Simulation summary

Formula, Space group, Method, Screening parameter μ [Å⁻¹]
CdZn2S3, Cc, a fit to the RPA's screening (on r2SCAN's bands), 1.26
wurtzite-derived magnesium germanium nitride, -, a fit to the RPA's screening (on r2SCAN's bands), 1.36
GaAlO3, Pna21, a fit to the RPA's screening (on r2SCAN's bands), 1.46
Ti2SnO6, P-31m, a fit to the RPA's screening (on r2SCAN's bands), 1.45
LiMg2InTe4, I-42m, a fit to the RPA's screening (on r2SCAN's bands), 1.09
ordered CuGa0.5Al0.5Te2, I-4, a fit to the RPA's screening (on r2SCAN's bands), 1.18
YSbSe3, Pnma, a fit to the RPA's screening (on r2SCAN's bands), 1.23
potassium pentasulfide (K2S5), P2_12_12_1, a fit to the RPA's screening (on r2SCAN's bands), 1.23
CdGe2O5, P-1, a fit to the RPA's screening (on r2SCAN's bands), 1.44
ordered ZnTe0.5S0.5, R3m, a fit to the RPA's screening (on r2SCAN's bands), 1.23
Cu2CdSiSe4, I-42m, a fit to the RPA's screening (on r2SCAN's bands), 1.23
Zn2SnSe4, I-4, a fit to the RPA's screening (on r2SCAN's bands), 1.19